Q: What does PET-OMAD-S (machine-learned potential) give for RbBrCl2 (space group R-3m)?
A: The formation enthalpy is -1.13 eV atom⁻¹.
As measured, RbBrCl2 (phase not stated) has a formation enthalpy of -116.2 kcal/mol (298 K).